{"formula": "Ga3Al2As3Sb2", "sg": "I-4m2", "case": "(100) surface, 4.2 Å film", "xc": "SCAN", "E_vac − E_CBM [eV]": 4.0}
{"formula": "ordered Sn0.25Si0.75", "sg": "R3m", "case": "(11-20) surface plane, 12.2 Å film, hydrogen-capped", "xc": "DFT-PBE", "E_vac − E_CBM [eV]": 3.6}
{"formula": "ordered Si0.5Ge0.25Sn0.25", "sg": "R3m", "case": "(11-20) surface plane, 8.1 Å film, hydrogen-capped", "xc": "DFT-PBE", "E_vac − E_CBM [eV]": 3.5}
{"formula": "ordered Sn0.5Si0.5O2", "sg": "Cmmm", "case": "(010) surface plane, 15.9 Å film", "xc": "DFT (LDA)", "E_vac − E_CBM [eV]": 5.8}
{"formula": "AsCdO3", "case": "ultrathin sheet", "xc": "DFT-PBE", "E_vac − E_CBM [eV]": 6.3}
{"formula": "GaSe", "sg": "P-6m2", "case": "ultrathin sheet, 2 layers", "xc": "PBE+D3(BJ)", "E_vac − E_CBM [eV]": 4.0, "observed": "GaSe (phase not stated): electron affinity 3.35 eV"}
{"formula": "Ge2HfTe8Ti", "case": "ultrathin sheet", "xc": "DFT-PBE", "E_vac − E_CBM [eV]": 4.2}
{"formula": "rocksalt HRb", "sg": "Fm-3m", "case": "(110) surface plane, 16.8 Å film", "xc": "DFT-PBEsol", "E_vac − E_CBM [eV]": 0.9}
{"formula": "tolbachite (Cl2Cu)", "sg": "C2/m", "case": "ultrathin sheet, 3 layers", "xc": "PBE+D4", "E_vac − E_CBM [eV]": 6.1}
{"formula": "Cl2P2TiZr", "case": "Ga incorporated on the Ti sublattice in a sheet, 1 in 6", "xc": "DFT-PBEsol", "remark": "doubtful", "E_vac − E_CBM [eV]": 5.9}
{"formula": "LiAlO2", "sg": "P41212", "case": "(001) surface, 7.8 Å film", "xc": "WC", "E_vac − E_CBM [eV]": 2.6}
{"formula": "orthorhombic MgO3Si perovskite", "case": "(001) surface plane, 7.1 Å film", "xc": "DFT (LDA)", "E_vac − E_CBM [eV]": 3.5}